Computed values

According to AMSET without the carriers' screening of phonons (r2SCAN's bands fitted to HSE06's, with spin-orbit coupling), SnSiO3 (R-3) has a μ_n from AMSET at 900 K and 10¹⁹ electrons/cm³ of 3 cm²/(V s).